DFT results

Crystal, Symmetry, Functional, Result
MgZnS2, R-3m, r²SCAN, calculated direct band gap 2.010 eV
monoclinic Al6 N5 P1, Cm, PBEsol+D3, electron effective mass 0.27 mₑ